1. GaMe3 adsorbed on bare θ-TaN(0001), ending in Ta, coverage 1.12 per nm², intact: r²SCAN+rVV10 (remark: the surface is metastable, as it has a lower form; at best metastable, as a reacted form is lower in r2SCAN+rVV10) shortest bond from adsorbate Ga to surface Ta 2.74 Å, shortest bond from adsorbate C to surface Ta 2.38 Å, shortest bond from adsorbate H to surface Ta 2.08 Å, largest change in Ga-C bond length on adsorption 0.191 Å, largest change in C-H bond length on adsorption 0.072 Å